Calculations on tetragonal CeGeO₄ (I4₁/amd, #141) with r2SCAN meta-GGA yield a formation energy of -2.73 eV per atom.
Calculations on hexagonal AcAl₂Ir₃ (P6/mmm, #191) with r2SCAN meta-GGA yield a formation energy of -0.89 eV per atom.
With HSE06 hybrid DFT, we obtain for rhombohedral As₂GeK₂O₆ (R-3m, #166) a formation energy of -1.53 eV per atom.
With r2SCAN+rVV10, we obtain for hexagonal As₃Cs₃GeLi₂ (P-62m, #189) a formation energy of -0.62 eV per atom.
With r2SCAN+rVV10, we obtain for trigonal Br₇SeTa₃ (P3m1, #156) a formation energy of -1.05 eV per atom.
Calculations on cubic PbPtTe (P2₁3, #198) with r2SCAN+rVV10 yield a formation energy of -0.42 eV per atom.
Calculations on hexagonal HPd (P6₃mc, #186) with r2SCAN meta-GGA yield a formation energy of -0.09 eV per atom.
Calculations on rhombohedral As₂Cu₄Sr (R-3m, #166) with r2SCAN meta-GGA yield a formation energy of -0.41 eV per atom.